Computed values

Ba2Mg4InGa3 (P-4m2), Li_Mg (site 2 of 3), site fraction 1/16 / r2SCAN meta-GGA / cell parameter a 4.811 Å / cell parameter along the c axis 11.62 Å / mean dopant-site bond length (CN = 4) 2.802 Å / ΔV/V (per-atom volumes) -0.152 %
MgVN2 (R-3m), (11-20) surface, 8.7 Å film / HSE06 hybrid DFT / VBM depth below vacuum 3.7 eV
Sr2Ca6RhAg (Fm-3m) / DFT (PBEsol) / DOS near EF (about ±0.4 eV) 0.771 states/eV per atom
Ba2NiGe (R3m), neutral V_Ba (site 2 of 2), 28 atoms per supercell, pure elements as reference / DFT (PBEsol) / ΔEf 2.1 eV
Cs2ZnSi (Cmcm) / DFT (PBEsol) (remark: without LO-TO splitting) / ω_max(Γ) 342 cm⁻¹
Au2AgZn (P4/mmm) / DFT (PBEsol) / DOS near EF (about ±0.4 eV) 0.259 states/eV per atom
HgZn4S3Te2 (Cm), (010) surface, 8.1 Å film / r2SCAN meta-GGA / calculated band gap 2.1 eV
TaMn2S6, As_S (next to 2 Mn and 1 Ta) in a sheet, site fraction 1/18 / HSE06 hybrid DFT / total spin magnetic moment of the cell 16.48 μB / largest on-site spin moment 3.114 μB
TiAu2 (I4/mmm) / r2SCAN meta-GGA / DOS near EF (about ±0.4 eV) 0.509 states/eV per atom / spin polarization P close to the Fermi level 42.89 % / largest on-site spin moment 0.473 μB
In5AlAs6 (Pm), Sn_In (site 5 of 5), site fraction 1/10 / WC (remark: doubtful: it includes the strain energy of another functional's geometry) / energy of substitution 0.7 eV
Li2AuGe (F-43m), neutral Li_Au, 32 atoms per supercell, pure elements as reference / r2SCAN meta-GGA / ΔEf 0.7 eV
MgVRuCo (F-43m) / BLYP / DOS near EF (about ±0.4 eV) 0.577 states/eV per atom